According to DD-RSH-CAM with spin-orbit coupling, trigonal Zn2CaN2 (P-3m1, #164) has a calculated E_g^dir − E_g (DD-RSH-CAM) of 0.00 eV.
At the DD-RSH-CAM with spin-orbit coupling level, GaSe (C2/m) shows a calculated E_g^dir − E_g (DD-RSH-CAM) of 0.79 eV.
At the DD-RSH-CAM with spin-orbit coupling level, SrPb2F6 (Immm) shows a calculated E_g^dir − E_g (DD-RSH-CAM) of 0.47 eV.
At the DD-RSH-CAM with spin-orbit coupling level, tetragonal AlTlSe2 (I4/mcm, #140) shows a calculated E_g^dir − E_g (DD-RSH-CAM) of 0.05 eV.
At the DD-RSH-CAM with spin-orbit coupling level, rhombohedral PbCsF3 (R3c, #161) shows a calculated E_g^dir − E_g (DD-RSH-CAM) of 0.03 eV.
According to DD-RSH-CAM with spin-orbit coupling, rhombohedral SnAlCaN3 (R3m, #160) has a calculated E_g^dir − E_g (DD-RSH-CAM) of 0.16 eV.
According to DD-RSH-CAM, monoclinic Li3ClF6 (Cm, #8) has a calculated E_g^dir − E_g (DD-RSH-CAM) of 0.10 eV.
According to DD-RSH-CAM, rhombohedral SmLiSe2 (R-3m, #166) (remark: 4f levels left out) has a calculated E_g^dir − E_g (DD-RSH-CAM) of 1.17 eV.
At the DD-RSH-CAM with spin-orbit coupling level, BaSeS2 (P-421m) shows a calculated E_g^dir − E_g (DD-RSH-CAM) of 0.00 eV.
According to DD-RSH-CAM with spin-orbit coupling, trigonal Ti4La4SrO15 (P-3c1, #165) has a calculated E_g^dir − E_g (DD-RSH-CAM) of 0.00 eV.
At the DD-RSH-CAM with spin-orbit coupling level, AgCs2SbCl6 double perovskite shows a calculated E_g^dir − E_g (DD-RSH-CAM) of 1.06 eV.
At the DD-RSH-CAM with spin-orbit coupling level, NaAgTe (Pnma) shows a calculated E_g^dir − E_g (DD-RSH-CAM) of 0.00 eV.